Simulation summary

Within rev-vdW-DF2, Ru(C2H5)Cp(CO)2 adsorbed on Ru(0001) precovered with 7.5 O per nm² (1.59 nm² of surface per periodic cell) (remark: this method missed its lab check on clean surfaces; an adsorbed state may be short-lived) is found to have an adsorption energy (negative if bound) of -2.18 eV and a change in adsorption energy from the clean surface (positive if weaker) of 0.63 eV. Within optB88-vdW//rev-vdW-DF2, (CH₃)₃CNH₂ adsorbed on a (111) rhodium surface already carrying 1.9 ethylcyclopentadienyl ligands per square nanometer (1.57 nm² of surface per periodic cell) (remark: the same calculation in rev-vdW-DF2 missed its lab check on clean surfaces) is found to have an adsorption energy (negative if bound) of -1.30 eV.